{"formula": "bare MgO(100)", "case": "surface Mg atom (bonded to 5 O, and to Cl of the adsorbate; level with the adsorbate-free surface's top heavy atom) beside intact adsorbed SiMe3Cl, coverage 0.71 per nm²", "xc": "r2SCAN on r2SCAN+rVV10 geometries", "remark": "at best metastable, as a reacted form is lower", "ground-state q_Bader(Mg) [e]": 1.68, "Bader charge on core-ionised Mg, counting the hole's positive charge [e]": 2.27}